Simulation summary

1. LaOH (No. 216), (1 1 0)-oriented surface, 9.9 Å film: HSE06 calculated smallest direct gap 4.269 eV